DFT results

(1 1 0) Ti$_{3}$In surface [Fm-3m], t$_{film}$ = 4.6 Å | AM05 (remark: doubtful: the cells may differ in a second way, such as a distortion that only some of them made, so their differences needn't come from the stated change) | WF 3.5 eV
(10-10) ZnCN$_{2}$ surface [R-3m], t$_{film}$ = 9.3 Å | HSE06 hybrid DFT | computed minimum vertical band gap 2.290 eV
TaMoS$_{2}$Se$_{2}$ [Pmc2$_{1}$], freestanding sheet, 2 monolayers | rVV10 (remark: doubtful) | WF 5.8 eV
Li6S2Se [I4/mmm], (101) surface, 15.8 Å film | vdW-DF | VBM depth below vacuum 5.1 eV
(0 0 1) Mn$_{4}$GeS$_{8}$ surface [F-43m], t$_{film}$ = 13.9 Å | DFT-LDA | WF 5.0 eV
(11-20) InAl$_{3}$N$_{2}$P$_{2}$ surface [P3m1], t$_{film}$ = 8.8 Å | HSEsol | VBM depth below vacuum 5.1 eV
NiSn6Bi [C2/m] | DFT-LDA (remark: doubtful: it includes the strain energy of another functional's geometry) | formation enthalpy 0.1 eV per atom
ordered InP$_{0.5}$As$_{0.5}$ [R3m], S$_{P}$ defect (site 1 of 4), 1 of 12 replaced | GGA-PBEsol (remark: doubtful: it relaxed to a cell whose proportions differ from the given one's by over 8%) | substitution energy 0.0 eV
CaPd$_{2}$Ga$_{3}$ [P6/mmm] | r2SCAN+D3(BJ)-ATM | DOS within ~0.4 eV of E$_{F}$ 0.406 states/eV per atom
(10-10) Au$_{5}$Cu surface [P-62m], t$_{film}$ = 12.7 Å | optB88-vdW | WF 5.3 eV
(11-20) La$_{2}$NiZnO$_{6}$ surface [R-3], t$_{film}$ = 8.2 Å | r2SCAN meta-GGA | computed energy band gap 0.7 eV
(1 0 0) Ni$_{6}$SnTeSe surface [I4mm], t$_{film}$ = 3.7 Å | HSE06 hybrid DFT (remark: doubtful: it includes the strain energy of another functional's geometry) | surface energy 1.3 J/m2
Cd$_{2}$GeAs$_{4}$ [Pnma], Cu$_{Cd}$ defect, 1 of 8 replaced | r2SCAN meta-GGA | computed largest eigenvalue gap in the neighborhood of the Fermi level 0.288 eV | computed gap between the highest occupied and lowest unoccupied levels 0.000 eV
(1 1 0) TaAu$_{5}$ surface [C2/m], t$_{film}$ = 5.6 Å | r2SCAN meta-GGA | mean nearest-neighbour distance 2.657 angstrom | film thickness measured between the outermost atomic centers 4.499 angstrom | minimum atomic pair distance r$_{min}$ 2.555 angstrom
TlCl$_{2}$Br [Cm], freestanding sheet, 1 monolayer | vdW-DF-cx (remark: doubtful) | electron affinity (EA) 5.2 eV
Ni$_{2}$Cu$_{2}$Al$_{2}$In [Amm2] | r2SCAN+rVV10 (remark: doubtful: it includes the strain energy of another functional's geometry) | formation enthalpy -0.2 eV per atom